Simulation summary

compound, symmetry, case, functional, result
PbY2HfTa2O12, P2/c, partner: Ag(111), r2SCAN, work of adhesion to Ag(111) by r2SCAN 1.18 J/m²; wetting ratio with Ag(111) by r2SCAN 0.66; energy of the interface with Ag(111) by r2SCAN 0.50 J/m²
CaBe2N2, I4/mcm, partner: Ag(111), r2SCAN, work of adhesion to Ag(111) by r2SCAN 0.40 J/m²; wetting ratio with Ag(111) by r2SCAN 0.22; energy of the interface with Ag(111) by r2SCAN 1.60 J/m²
alpha-Ga2O3, -, partner: Ag(111), r2SCAN, work of adhesion to Ag(111) by r2SCAN 0.70 J/m²; wetting ratio with Ag(111) by r2SCAN 0.39; energy of the interface with Ag(111) by r2SCAN 1.43 J/m²
Ba2YTaO6, I4/m, "partner: Ag(111), face: (1 0 1)", r2SCAN, work of adhesion to Ag(111) by r2SCAN 0.53 J/m²
PbYTaO6, P21/c, partner: Ag(111), r2SCAN, work of adhesion to Ag(111) by r2SCAN 1.59 J/m²